Computed values

r2SCAN meta-GGA predicts that indium aluminum nitride (InAl₆N₇) [R3m] (+1% strain applied along the [0001] axis) has a strain-induced change in total energy of 1.434 meV per atom and a uniaxial stress (tension positive) of 4.139 GPa. PET-OMat-S (machine-learned potential) predicts that Mg₅SSe₄ [Immm] (+3.6% strain applied along the [010] axis) has a strain-induced change in total energy of 7.335 meV per atom and a uniaxial stress (tension positive) of 3.029 GPa. DFT (PBEsol) predicts that 15R-zinc sulphide ((0001) in-plane biaxial strain of +1.6%) has a strain-induced change in total energy of 4.722 meV per atom and an average in-plane stress (tensile positive) of 2.411 GPa. PET-OMAD-S (machine-learned potential) predicts that Al₄P₃Sb [Amm2] (-2.4% strain applied along the [100] axis) has a strain-induced change in total energy of 3.474 meV per atom and a uniaxial stress (tension positive) of -2.062 GPa. r2SCAN meta-GGA gives MgZnSi₂Sb₃P [P1] (-0.8% strain applied along the [001] axis) a strain-induced change in total energy of 0.450 meV per atom and a uniaxial stress (tension positive) of -0.683 GPa. r2SCAN+D4 predicts that wurtzite zinc(II) oxide ((101̄0) in-plane biaxial strain of -2.25%) has a strain-induced change in total energy of 6.751 meV per atom and an average in-plane stress (tensile positive) of -4.040 GPa. CHGNet 0.3.0 (machine-learned potential) predicts that monoclinic HfO2 [P21/c] (+1.12% shear strain between [001] and [010]) has a strain-induced change in total energy of 0.322 meV per atom and a shear stress of 0.769 GPa. r2SCAN meta-GGA predicts that Mg₂SnS₃O [Cm] (+1.8% shear, axes [001] and [010]) has a strain-induced change in total energy of 0.443 meV per atom and a shear stress of 0.368 GPa. GFN1-xTB (tight binding) predicts that wurtzite BP [P63mc] (+1.5% biaxial strain in the (11-20) plane) has a strain-induced change in total energy of 6.743 meV per atom and an average in-plane stress (tensile positive) of 5.862 GPa. vdW-DF-cx predicts that LiVCoAl [F-43m] (+1.2% biaxial strain in the (001) plane) has a strain-induced change in total energy of 2.664 meV per atom and an average in-plane stress (tensile positive) of 3.115 GPa. r2SCAN meta-GGA predicts that Cd₂Zn₂S₃Se [Cmm2] (+3.6% strain applied along the [010] axis) has a strain-induced change in total energy of 5.856 meV per atom and a uniaxial stress (tension positive) of 2.236 GPa. PET-OMAD-S (machine-learned potential) predicts that cesium sodium iridium chloride (Cs₂NaIrCl₆) [Fm3̄m] (+1.6% strain applied along the [110] axis) has a strain-induced change in total energy of 0.649 meV per atom and a uniaxial stress (tension positive) of 0.475 GPa. PET-OMat-S (machine-learned potential) gives cesium bismuth bromide [P3̄m1] ((0001) in-plane biaxial strain of -1.5%) a strain-induced change in total energy of 0.956 meV per atom and an average in-plane stress (tensile positive) of -0.252 GPa. r2SCAN+rVV10 gives ScSnSbTe4 [R3m] (+2% uniaxial strain along [0001], other dimensions held) a strain-induced change in total energy of 1.865 meV per atom and a uniaxial stress (tension positive) of 0.891 GPa. r2SCAN+SOC gives cesium rubidium gold phosphide (Cs₃RbAu₂P₂) [Pm] ((001) in-plane biaxial strain of -3%) a strain-induced change in total energy of 3.670 meV per atom and an average in-plane stress (tensile positive) of -0.595 GPa. r2SCAN meta-GGA gives In₂Al₅As₄Bi₃ [R3m] (+0.8% strain applied along the [11̄00] axis) a strain-induced change in total energy of 0.432 meV per atom and a uniaxial stress (tension positive) of 0.610 GPa.